DFT results

Li4NCl (space group R-3m)
functional: r²SCAN
mean atomic volume: 12.5 Å3/atom

Cu16Si8TeSe16S7 (space group Pm)
functional: r2SCANh
mean atomic volume: 19.9 Å3/atom